Calculated properties

When the point defect V_Si in zircon (ZrSiO4) (charge 0, spin 1, about C1 symmetry, nucleus: Zr with 8 O at 2.03 to 2.46 Å, 3.39 Å from the atom with the most spin) is calculated with HSE06 (remark: a lower, rearranged state exists; the state is in doubt), the ⁹¹Zr nuclear quadrupole coupling constant (NQCC) is -46.0 MHz, the η is 0.25, the integrated spin magnetization in the atom's Voronoi volume is 0.007 electrons, the spin-up minus spin-down s occupation in the atom's PAW sphere is 0.001 electrons, the spin-up minus spin-down p occupation in the atom's PAW sphere is 0.001 electrons and the d contribution to the site's PAW-sphere spin magnetisation is 0.002 electrons. When a nearest-neighbor H_i–La_Hf pair in ordered Hf0.5Zr0.5O2 [No. 7] (polar orthorhombic phase, Hf and Zr in alternate (001) planes, charge +1, spin 1/2, about C1 symmetry, nucleus: Zr with 7 O at 2.02 to 2.30 Å, 4.01 Å from the atom with the most spin) is calculated with DD-PBE0 on HSE06 geometries (remark: a lower, rearranged state exists), the ⁹¹Zr nuclear quadrupole coupling constant (NQCC) is 25.6 MHz and the integrated spin magnetization in the atom's Voronoi volume is 0.008 electrons. When a nearest-neighbor Y_Zr–Ta_Zr pair in monoclinic zirconium oxide [No. 14] (charge -1, spin 1/2, about C1 symmetry, nucleus: Zr with 7 O at 2.07 to 2.26 Å, 3.46 Å from the atom with the most spin) is calculated with PBEsol on HSE06 geometries (remark: not checked against measurements), the ⁹¹Zr nuclear quadrupole coupling constant (NQCC) is -21.4 MHz.